Simulation summary

an anatase TiO2 supercell of 16 formula units with 2 In and 1 W substituting for Ti (lowest arrangement found, stress-free, space group C2) was studied in r2SCAN+rVV10 (remark: not checked against measurements), where its effective number of nearest neighbors around In equals 5.9, its largest deviation of In from its ideal lattice site equals 0.02 Å, its average length of the bonds to tungsten equals 1.896 Å, its d_min of W bonds equals 1.860 Å, its effective number of nearest neighbors around W equals 5.7 and its largest deviation of W from its ideal lattice site equals 0.00 Å.